formula, symmetry, functional, remark, energy per atom referenced to the C2221 structure [meV atom⁻¹]
alpha-quartz SiO2, P3221, HSE, doubtful: it includes the strain energy of another functional's geometry, 6.51